Simulation summary

Formula, Space group, Case, Method, Remark, Result
cubic Nb₃Ga₂C (001) surface, #213, 7.0 Å thick film, WC, doubtful: it includes the strain energy of another functional's geometry, surface energy 2.66 J/m2
orthorhombic TeSe (001) surface, #19, 11.2 Å thick film, HSE06 hybrid DFT, doubtful: this k-mesh is coarse for a metal, electron affinity 3.89 eV
SrZn2Sn2, P21/m, "(010) surface, 4.5 Å film", r2SCAN meta-GGA, -, mean distance to the nearest neighbour 2.792 Å; distance between the film's outermost nuclei 2.659 Å; shortest distance between two atoms 2.653 Å
orthorhombic Sc₃SeS₂, #71, "V_Sc⁰ defect (site 2 of 2), pure-element reservoirs, 30-atom supercell", MACE-MPA-0 (machine-learned potential), -, defect formation energy 0.87 eV
orthorhombic La₂Pd₄Ga₃Si, #21, "Cd_Ga defect (4-fold site), 1/9 substitution", r2SCAN meta-GGA, -, density of states within about 0.4 eV of the Fermi level 0.537 states/eV per atom
monoclinic CaAu₆Zn₆, #12, "Ag_Zn defect (site 2 of 2), 1/12 substitution", HSE06 hybrid DFT, -, substitution energy 0.47 eV
rhombohedral Ta₂RuCoSi₂ (112̄0) surface, #166, 3.9 Å thick film, HISS+SOC, -, work function 4.09 eV
monoclinic Ti₂TaMo₆, #12, -, SG4, -, density of states within about 0.4 eV of the Fermi level 0.861 states/eV per atom